Calculated properties

[r2SCAN+rVV10 with HSE06 band edges] cubic ZnTe(110)/cubic PbS(100) interface, fit 2: valence band offset of ZnTe with respect to PbS = 0.127 eV, conduction band offset of ZnTe with respect to PbS = 1.72 eV
[r2SCAN+rVV10 with HSE06 band edges] tetragonal ThOTe(001)/rhombohedral CdCN2(01-12) interface: valence band offset of ThOTe with respect to CdCN2 = 0.309 eV, conduction band offset of ThOTe with respect to CdCN2 = -2.75 eV
[r2SCAN+rVV10 with HSE06 band edges] tetragonal NiF2(110)/cubic Si(110) interface, fit 2: valence band offset of NiF2 with respect to Si = -2.90 eV, conduction band offset of NiF2 with respect to Si = 1.97 eV
[r2SCAN+rVV10 with HSE06 band edges] P63mc GaN(11-20) on Fd-3m Si(100): valence band offset of GaN with respect to Si = -2.21 eV, conduction band offset of GaN with respect to Si = -0.126 eV [measured: the interface of GaN with Si: valence band offset 1.8 eV (in size), conduction band offset 0.5 eV (in size)]